{"compound": "glassy HfO2-TiO2-La2O3 (23.1 mol% TiO2 and 9.9 mol% La2O3, balance HfO2)", "method": "r2SCAN with HSE06's shift", "remark": "a learned potential made the glass", "computed Tauc optical gap [eV]": 4.60, "n at 633 nm": 2.125}